Relaxed structures from a DFT study of an In vacancy near the interface of Al2O3 on cation-terminated In0.5Ga0.5As(001)

They can include metastable forms and reference structures, such as a clean host or a free molecule. Learned potentials proposed many of the starting structures, and made any amorphous part.

A periodic cell (Al116As96Ga56H4In55O196, charge -1), relaxed in HSE06:
523
Lattice="11.849 11.7451 0 -11.849 11.7451 0 0.4268 0.5867 31.418" pbc="T T T"
In -5.345 5.666 0.042
In -5.31 17.433 0.027
Ga -2.787 3.155 0.084
O 7.902 10.635 0.148
In -11.316 11.878 0.123
In 0.526 11.856 0.093
Ga -2.737 14.912 0.07
O -4.005 10.583 0.158
Ga 2.671 3.325 0.265
In -0.445 6.602 0.28
Ga 2.698 15.091 0.26
In -0.427 18.505 0.354
In -5.72 11.821 0.493
In 6.143 11.821 0.477
Ga 2.936 9.158 0.849
Ga -8.929 9.213 0.901
Ga -2.891 9.27 0.857
Ga 8.981 9.328 0.9
As 4.43 4.769 1.509
As 4.35 16.577 1.537
As -4.142 13.558 1.638
As -1.551 16.508 1.648
As -1.592 4.702 1.663
As 7.617 13.596 1.665
As -4.326 7.474 1.776
As 1.562 7.452 1.809
As 1.715 13.429 1.837
As -4.292 19.241 1.778
As 1.691 1.719 1.883
As -1.275 10.76 1.868
As 10.534 10.889 1.927
As 4.443 10.619 2.017
As -7.438 10.68 2.081
As 1.469 19.446 2.061
In -5.8 15.084 3.025
In 0.078 14.998 3.105
In 5.889 15.06 3.064
In -0.079 3.125 3.214
Ga -2.963 6.059 3.247
Ga 3.11 6.062 3.194
Ga -2.776 12.11 3.221
Ga 3.068 17.925 3.225
In -5.844 8.989 3.298
In 6.021 8.983 3.324
In 0.104 9.092 3.301
Ga 9.03 12.248 3.313
Ga -2.88 17.893 3.265
Ga 3.026 12.088 3.405
Ga -8.802 12.212 3.497
In 0.008 21.212 3.631
As 1.703 4.561 4.59
As -4.152 10.521 4.617
As 7.664 10.54 4.638
As 1.699 16.405 4.641
As -4.359 4.641 4.683
As -1.509 7.54 4.667
As 4.35 7.576 4.729
As -7.199 13.603 4.668
As -1.49 13.596 4.702
As 4.475 13.553 4.715
As -4.243 16.415 4.69
As -7.545 7.691 4.766
As 1.703 10.522 4.786
As -1.533 19.411 4.766
As -1.401 1.654 4.91
As -10.153 11.064 5.285
Ga -2.914 3.147 6.065
Ga 3.082 3.107 6.07
In 0.142 6.062 6.083
Ga -2.837 9.043 6.13
In -5.725 11.989 6.118
In 0.073 12.049 6.144
In 6.059 11.989 6.12
In 0.145 17.927 6.127
In 5.979 6.102 6.156
In -5.891 6.165 6.153
Ga 3.046 9.057 6.236
Ga -2.864 14.988 6.188
Ga 3.053 14.971 6.156
Ga -8.797 9.206 6.316
Ga 8.983 9.158 6.272
As -10.129 13.013 7.18
As 10.473 10.743 7.396
As -1.505 4.604 7.529
As 4.378 4.591 7.602
As 1.665 7.548 7.626
As -4.195 7.558 7.6
As 7.564 7.595 7.623
As -1.497 10.535 7.602
As 4.439 10.547 7.628
As 7.612 13.448 7.632
As -4.192 13.468 7.64
As 1.687 13.491 7.623
As 4.398 16.43 7.64
As -1.477 16.462 7.615
As -7.235 10.505 7.675
As 1.667 19.401 7.675
In 0.015 2.894 8.81
Ga -8.758 11.905 8.996
Ga 8.996 11.859 8.996
In -0.071 20.904 8.985
Ga 3.016 6.045 9.063
Ga -2.816 6.073 9.05
In -5.734 8.989 9.145
In 0.073 9.042 9.067
In 5.968 9.028 9.11
Ga -2.838 11.987 9.101
Ga 3.052 12.005 9.079
In -5.835 14.919 9.074
In 6.01 14.921 9.057
In 0.086 14.958 9.087
Ga -2.882 17.899 9.076
Ga 3.041 17.899 9.09
As 1.605 4.476 10.372
As -4.219 4.648 10.523
As -1.489 7.547 10.548
As 4.38 7.509 10.549
As -10.19 10.491 10.481
As 1.66 10.523 10.529
As 7.591 10.484 10.55
As -7.459 13.434 10.491
As 10.33 13.356 10.509
As -4.237 16.409 10.536
As -4.183 10.507 10.586
As -1.48 13.463 10.572
As 4.409 13.48 10.553
As 1.669 16.442 10.559
As -1.51 19.344 10.55
As 4.45 19.3 10.575
Ga 3.01 3.163 11.932
Ga 3.005 20.772 11.945
In 0.108 6.009 11.956
In 6.036 6.113 12.047
Ga -2.849 9 12.036
Ga 2.993 8.998 11.953
Ga 8.943 9.011 12.014
In -5.814 12.01 11.975
In 6.043 12.012 11.985
In 11.961 11.952 12.011
Ga 9.015 14.921 11.955
Ga -2.863 14.956 12.002
Ga 3.035 14.961 11.989
In 0.082 17.897 12.05
In 0.101 11.981 12.052
In 6.07 17.849 12.052
As -7.451 10.49 13.344
As 4.388 10.481 13.337
As 4.394 4.609 13.434
As 1.653 1.77 13.458
As -1.48 4.602 13.503
As 1.643 7.549 13.477
As -1.511 10.469 13.492
As 10.322 10.465 13.466
As -4.236 13.519 13.459
As 1.66 13.541 13.479
As 7.636 13.514 13.451
As -1.489 16.387 13.524
As 4.43 16.382 13.479
As 1.671 19.369 13.536
As -4.185 7.551 13.567
As -4.212 19.296 13.567
Ga -8.772 11.993 14.753
Ga 3.077 11.989 14.752
Ga 3.051 6.079 14.904
In -5.855 9.116 14.865
In 5.982 9.119 14.868
Ga -2.865 12.012 14.877
Ga 8.995 12.005 14.869
Ga 3.062 17.849 14.927
Ga -2.811 6.032 15.046
In -0.02 8.944 15.013
In -5.888 14.917 14.964
In 5.992 14.91 14.972
In -0.039 20.728 15.032
In 0.091 3.189 15.06
In 0.083 14.96 15.067
Ga -2.835 17.79 15.06
As -10.255 10.687 16.213
As 1.593 10.672 16.202
As -4.4 10.743 16.298
As 7.447 10.745 16.293
As -7.334 13.208 16.33
As 4.519 13.207 16.325
As 4.494 7.543 16.353
As 4.509 19.301 16.37
As 1.762 4.676 16.473
As -1.486 13.339 16.466
As 10.371 13.324 16.468
As -4.229 16.267 16.509
As 7.648 16.264 16.511
As 1.764 16.434 16.48
As -1.448 7.419 16.658
As -1.456 19.174 16.663
Ga 2.901 9.034 17.403
Ga 2.905 20.788 17.407
Ga -3.084 9.091 17.482
Ga 8.756 9.095 17.485
Ga -8.767 14.643 17.636
Ga 3.079 14.643 17.631
In -5.425 6.429 17.784
In -5.442 18.181 17.785
In -11.43 12.247 17.999
In 0.411 12.244 17.989
Ga 8.876 14.549 17.992
Ga -2.99 14.556 17.991
O 1.538 7.983 18.162
O 1.542 19.735 18.164
In 0.5 6.175 18.284
In -5.752 12.128 18.275
In 6.098 12.129 18.273
In 0.498 17.929 18.291
O -4.456 8.142 18.384
O 7.379 8.147 18.384
O 1.631 2.118 18.593
O 1.625 13.861 18.587
O -4.001 13.231 18.93
O 7.854 13.229 18.925
O 4.341 15.074 18.949
H -2.2 3.687 19.014
O -7.504 15.074 18.953
H -2.22 15.446 19.009
O -9 10.008 19.088
O 2.847 10.002 19.083
O -3.074 10.143 19.106
O 8.772 10.142 19.11
O 3.393 6.017 19.52
O 3.389 17.762 19.518
Al 1.384 8.972 19.591
O -7.477 12.443 19.609
O 4.366 12.443 19.601
Al 1.385 20.724 19.593
Al -4.602 9.283 19.746
Al 7.242 9.286 19.749
O -6.09 10.249 19.669
O 5.756 10.251 19.67
O 0.74 4.624 19.759
Al 4.597 4.833 19.797
O 0.737 16.368 19.76
Al 4.593 16.578 19.793
O -5.763 17.572 19.784
O 6.083 17.571 19.781
O -0.302 9.35 19.854
O -0.194 11.777 19.914
O 11.664 11.772 19.921
O -0.304 21.092 19.852
Al 1.181 2.96 20.077
Al -1.636 10.633 20.118
Al 10.214 10.633 20.119
Al -7.777 10.785 20.144
Al 4.067 10.785 20.138
Al 1.178 14.704 20.073
O -0.033 6.963 20.464
O -0.033 18.707 20.465
Al -7.441 13.992 20.585
Al 4.406 13.991 20.579
Al 8.042 13.223 20.747
O -0.346 2.499 20.836
Al -3.809 13.225 20.751
O -0.351 14.247 20.836
O -5.542 13.962 20.907
O 6.306 13.959 20.897
Al 3.127 6.808 21.001
O 2.302 8.319 20.952
Al 3.125 18.556 20.999
O 2.3 20.067 20.954
O 2.63 2.936 21.095
O -2.25 12.231 21.108
O 9.604 12.231 21.106
O 2.627 14.681 21.092
Al 0.485 5.517 21.24
O -4.624 8.202 21.187
O 7.227 8.204 21.191
Al 0.483 17.261 21.242
Al -5.622 6.707 21.349
Al -0.805 8.341 21.338
Al -0.803 20.087 21.339
Al 6.229 6.708 21.352
O -2.229 9.525 21.394
O -7.067 15.771 21.384
O 4.781 15.769 21.38
O -2.226 21.273 21.397
O -3.244 14.843 21.503
O 8.606 14.841 21.497
Al -0.392 12.577 21.603
Al 11.463 12.576 21.606
O -8.626 10.629 21.796
O 3.217 10.63 21.79
O -4.468 11.946 21.936
O 7.383 11.943 21.928
Al -5.1 15.438 21.916
Al 6.745 15.435 21.907
Al -1.518 3.282 21.953
O 2.148 5.66 21.989
O 4.585 6.927 21.981
Al -1.518 15.031 21.956
O 2.147 17.407 21.989
O 4.583 18.675 21.979
O -0.858 4.912 22.23
O -7.506 12.946 22.182
O 4.343 12.943 22.174
O -0.859 16.66 22.238
O 6.966 17.186 22.35
Al 3.101 4.087 22.44
O -10.569 12.676 22.388
O 1.275 12.676 22.384
Al 3.097 15.832 22.44
O -4.885 17.189 22.358
O -1.918 7.391 22.471
Al -3.321 8.55 22.487
O 0.375 9.043 22.529
Al 2.191 9.255 22.464
O -1.914 19.139 22.474
Al -3.317 20.297 22.49
O 0.375 20.79 22.529
Al 2.19 21.002 22.467
Al -5.827 12.845 22.625
Al 6.022 12.841 22.616
Al -2.828 11.5 22.803
Al 9.024 11.499 22.799
Al -8.945 12.115 22.823
Al 2.901 12.117 22.817
O -0.943 11.434 22.993
O 10.91 11.435 22.996
O -0.807 2.346 23.279
O -0.812 14.091 23.28
O -5.281 14.445 23.363
O 6.567 14.443 23.352
Al -1.533 6.031 23.49
Al -1.537 17.781 23.499
O 1.643 3.751 23.615
O 2.921 8.107 23.624
O 1.636 15.498 23.614
O 2.918 19.853 23.629
O 4.191 4.764 23.7
O -3.261 9.963 23.651
O 8.595 9.966 23.654
O 4.185 16.513 23.697
Al 1.058 2.068 23.789
Al 3.845 6.57 23.804
O -4.217 7.694 23.83
Al -0.007 10.227 23.806
Al 1.055 13.814 23.786
Al 3.833 18.314 23.799
O -4.204 19.443 23.836
Al -0.008 21.97 23.81
Al -4.532 5.99 24.035
O -2.956 12.899 23.965
O 8.895 12.902 23.955
Al -4.546 17.745 24.048
O 1.826 10.334 24.055
O 1.825 22.078 24.061
O -2.865 5.185 24.246
O -2.87 16.936 24.252
O -0.067 6.363 24.445
O -5.631 12.217 24.394
O 6.22 12.215 24.383
O -9.021 13.029 24.367
O 2.828 13.038 24.358
O -0.073 18.108 24.461
Al -4.461 13.524 24.596
Al 7.389 13.523 24.584
Al 1.218 5.115 24.729
O 5.318 6.832 24.73
Al 1.212 16.857 24.734
O 5.298 18.568 24.739
Al -1.511 13.457 24.937
Al 10.338 13.455 24.932
Al -3.643 8.955 25.089
Al 2.433 8.982 25.084
Al 8.215 8.957 25.093
Al 2.43 20.725 25.091
O 0.27 1.47 25.244
O 2.66 5.954 25.245
O -0.793 9.576 25.235
O 0.268 13.212 25.24
Al -6.784 16.407 25.248
O -5.026 16.545 25.249
O 6.821 16.552 25.245
O 2.654 17.699 25.248
O -0.789 21.322 25.243
Al 5.057 16.442 25.252
O -5.465 9.566 25.398
O 6.393 9.569 25.396
O -2.346 7.587 25.553
O -2.338 19.33 25.566
Al -3.29 4.165 25.732
Al -0.42 7.782 25.702
Al -3.287 15.912 25.734
Al -0.419 19.528 25.721
O -1.581 3.388 25.818
O -1.579 15.136 25.821
Al -6.426 8.178 25.889
Al 5.434 8.181 25.89
Al -5.726 11.249 25.881
Al 6.125 11.251 25.874
Al -8.125 13.222 25.893
Al 3.726 13.239 25.883
O -3.97 14.279 26.047
O 7.878 14.279 26.033
O -7.204 14.791 25.975
O 4.638 14.815 25.974
O 1.275 8.327 26.202
O 3.759 8.77 26.203
O 1.274 20.076 26.216
O 3.754 20.514 26.213
O 1.065 4.324 26.315
O -2.068 12.274 26.316
O 9.782 12.275 26.306
O 1.06 16.071 26.321
O 4.622 11.85 26.544
O -7.231 11.834 26.557
O -3.23 9.727 26.679
O 8.629 9.727 26.683
Al -1.532 10.528 26.695
Al 10.321 10.534 26.701
Al 0.774 1.07 26.846
Al 0.773 12.818 26.843
O 4.551 5.38 26.899
O 4.537 17.146 26.912
Al 2.645 5.126 27.019
Al 2.633 16.879 27.027
Al -0.391 3.685 27.111
O -0.691 6.592 27.059
Al -2.455 6.686 27.062
O -5.272 7.509 27.096
O 6.6 7.494 27.082
O 0.281 11.199 27.062
O -9.423 13.249 27.134
O 2.427 13.254 27.122
Al -0.394 15.44 27.121
Al -2.45 18.437 27.078
O -0.686 18.354 27.096
O 0.281 22.945 27.076
O -4.862 12.075 27.239
O 6.991 12.079 27.228
O -3.136 5.093 27.26
O -3.126 16.839 27.265
Al -3.362 13.074 27.405
Al 8.488 13.08 27.397
Al 2.634 8.113 27.586
Al 2.628 19.866 27.602
Al -6.98 15.435 27.744
Al 4.861 15.448 27.744
O -0.263 2.085 27.888
O -0.26 13.835 27.887
O 1.944 6.477 27.975
Al -4.203 8.883 28.032
Al 7.656 8.884 28.03
O 1.938 18.228 27.992
Al 5.616 6.363 28.125
Al 5.597 18.124 28.143
O 3.122 3.834 28.211
O -0.999 9.482 28.208
O 3.114 15.582 28.215
O -0.999 21.235 28.22
O 4.192 7.58 28.398
O 6.075 9.729 28.42
Al -6.406 12.139 28.377
Al 5.453 12.151 28.364
O 4.179 19.347 28.429
Al 0.286 6.233 28.451
O -2.972 7.51 28.465
O -5.778 9.742 28.461
O -6.919 13.866 28.481
O 4.934 13.876 28.477
O -3.13 14.473 28.527
O 8.677 14.474 28.524
O -5.592 16.402 28.49
O 6.241 16.419 28.493
Al 0.284 17.996 28.498
O -2.961 19.258 28.486
Al 0.409 10.419 28.604
Al 0.408 22.172 28.623
O -0.068 4.521 28.696
O 2.004 9.546 28.672
Al -3.853 16.022 28.733
Al 7.976 16.029 28.731
O -0.064 16.274 28.71
O 1.999 21.294 28.695
Al -8.747 13.725 28.771
Al 3.107 13.72 28.757
O -2.579 12.132 28.889
O 9.287 12.136 28.871
O 3.747 11.926 29.141
O -8.11 11.923 29.16
Al -1.174 13.121 29.266
Al 10.689 13.113 29.276
Al 5.22 8.589 29.413
Al -1.842 8.51 29.455
Al -6.639 8.599 29.452
O -3.378 9.566 29.491
O 8.463 9.57 29.498
Al -1.84 20.276 29.474
O 6.205 7.145 29.746
O -0.379 7.224 29.677
O -0.023 11.759 29.732
O -0.363 18.996 29.735
O -5.656 7.151 29.765
Al -8.793 10.494 29.782
Al 3.063 10.495 29.754
Al -3.76 11.209 29.81
Al 8.113 11.222 29.806
O 6.539 12.049 29.85
O -0.019 23.506 29.757
O 1.731 2.149 29.925
O -5.322 12.063 29.866
O 1.747 13.883 29.917
Al 0.652 3.558 30.039
Al 0.678 15.298 30.033
O -3.551 4.802 30.447
O -3.52 16.545 30.445
O -0.952 2.697 30.559
O -7.655 9.396 30.624
O 4.208 9.395 30.572
O -0.927 14.439 30.559
H -7.723 14.984 30.709
H 4.176 15.024 30.717
O 1.508 4.666 31.077
O 1.528 16.397 31.082
O -1.423 8.794 31.187
O 2.179 10.784 31.241
O -1.404 20.627 31.196
O -9.682 10.8 31.259
